First-principles data

formula; case; method; remark; result
carbon interstitial (C_i) in the vicinity of the Al2O3–4H-SiC(0001) interface; Al2O3/4H-SiC interface 2 (C face, (000-1)), 5.4 Å into the 4H-SiC, bonded to 1 C and 2 Si for q = +2, to 4 Si for q = -2; HISS; "one site in one model; the defect moves or rebonds away from this site; its depth differs with its charge; the same calculation in HSE06 missed its lab check"; (-1/-2) charge transition level above the VBM of 4H-SiC 3.04 eV
a regular C-C bond with added Cl near the interface of SiO2 on the polar faces of 4H-SiC (model 4); 1.1 Å into the 4H-SiC from interface 1, the Si face, (0001), of 4H-SiC against SiO2; TASK; "one site in one model; a metastable level in HSE06; the passivant doesn't stay bonded at the defect; the defect moves or rebonds away from this site; its depth differs with its charge; the same calculation in HSE06 missed its lab check"; (0/-1) charge transition level above the VBM of 4H-SiC 0.75 eV